{"formula": "Ga₃As₂Bi", "sg": "Cm", "xc": "PBE", "compression modulus [GPa]": 50}
{"formula": "Ag3Cu3Sn2", "sg": "Pm", "case": "neutral Ag vacancy (site 2 of 3), 32-atom cell, from the pure elements", "xc": "PET-OMat-S (machine-learned potential)", "formation enthalpy [eV]": 0.13}
{"formula": "tetragonal TiH₂ (101) surface", "case": "10.1 Å film", "xc": "LDA", "theoretical bandgap energy [eV]": 0.00, "measured": "bulk TiH2 (phase not stated): band gap 0 eV (a metal, no gap)"}
{"formula": "tetragonal KHF₂", "case": "Hᵢ⁰ center, 32-atom cell", "xc": "PBEsol", "remark": "doubtful: the cell's symmetry or starting geometry may have kept it from a lower structure", "largest atomic shift in the host crystal [Å]": 0.557}
{"formula": "GaBP₂ (11-20) surface", "sg": "P3m1", "case": "3.5 Å film", "xc": "HSE06", "theoretical lowest direct bandgap [eV]": 2.049}
{"formula": "CsCl-type LiPd", "sg": "Pm-3m", "case": "(110) surface, 8.3 Å film", "xc": "revPBE", "vacuum work function [eV]": 3.80}
{"formula": "antifluorite Mg2Sn", "sg": "Fm-3m", "xc": "PBEsol", "electronic DOS in a window of about ±0.4 eV centered on the Fermi energy [states/eV per atom]": 0.126}
{"formula": "NaLi2Sc3N3Cl3", "sg": "Cm", "case": "(010) surface, 15.0 Å film", "xc": "r²SCAN", "EA [eV]": 1.85}
{"formula": "ordered SnS₁.₅Se₀.₅", "sg": "P3m1", "case": "N_S center (site 6 of 6), 1 in 18", "xc": "PBE+D3(BJ)", "remark": "doubtful", "M_tot per cell [μ_B]": 0.992}
{"formula": "NiAl₂", "sg": "P-3m1", "xc": "LDA (VWN)", "remark": "doubtful", "mean magnitude of the group velocity on the Fermi surface [10⁵ m/s]": 5.825}
{"formula": "L12 NiPt₃", "sg": "Pm-3m", "xc": "r²SCAN", "electronic DOS in a window of about ±0.4 eV centered on the Fermi energy [states/eV per atom]": 1.210, "spin polarisation near the Fermi level [%]": -42.69, "max. atomic spin moment m_s [μ_B]": 1.031}
{"formula": "rhombohedral NiS (11-20) surface", "case": "14.1 Å film", "xc": "r²SCAN", "vacuum work function [eV]": 5.34}
{"formula": "α-ZrNBr", "case": "two-dimensional (2D) nanosheet, 1 layer", "xc": "LDA", "EA [eV]": 4.65}
{"formula": "BN", "sg": "P-6m2", "case": "sheet, 1 layer", "xc": "LDA", "cleavage energy [J/m^2]": 0.16}
{"formula": "W2Se3Te", "sg": "P-3m1", "xc": "rVV10", "unit cell dimension a [Å]": 3.411, "c [Å]": 26.95}
{"formula": "NbW₂MoSe₈", "sg": "P3m1", "case": "In_W center (site 2 of 2), 1 in 8", "xc": "r²SCAN", "remark": "doubtful: it includes the strain energy of another functional's geometry", "substitution energy E_sub [eV]": 3.97}
{"formula": "NiPt₃Si₄", "sg": "I4mm", "case": "Vac_Pt⁰ center (6-fold site), 32-atom cell", "xc": "PBE", "electronic DOS in a window of about ±0.4 eV centered on the Fermi energy [states/eV per atom]": 0.268}
{"formula": "SnPtS₄", "case": "two-dimensional (2D) nanosheet", "xc": "LDA", "remark": "doubtful: it includes the strain energy of another functional's geometry", "E_form [eV/atom]": -0.49}
{"formula": "MgSn₅O₆", "sg": "Pmm2", "case": "two-dimensional (2D) nanosheet, 1 layer", "xc": "HSE06@PBE", "theoretical lowest direct bandgap [eV]": 3.697}
{"formula": "WMoTe4", "sg": "Cm", "case": "sheet, 1 layer", "xc": "revPBE", "theoretical lowest direct bandgap [eV]": 1.183}
{"formula": "ordered PbS₀.₂₅Se₀.₅Te₀.₂₅", "sg": "Cm", "xc": "WC", "theoretical lowest direct bandgap [eV]": 0.801}
{"formula": "SnPbGe₂ (11-20) surface", "sg": "P3m1", "case": "8.9 Å film", "xc": "PBE", "theoretical bandgap energy [eV]": 0.17}
{"formula": "AgInSe2", "sg": "P4/nmm", "xc": "PET-OMat-S (machine-learned potential)", "E_form [eV/atom]": -0.29, "measured": "AgInSe2 (I-42d): formation enthalpy -241.8 kJ/mol"}
{"formula": "In₃GaAl₂As₆", "sg": "Pm", "xc": "r²SCAN", "average bond length from In to its 4 closest atoms [Å]": 2.611, "average bond length from Ga to its 4 closest atoms [Å]": 2.504}